Simulation summary

[MS0] Ir1 Ni1 V1 W1 in Pmmm: calculated energy gap = 0.00 eV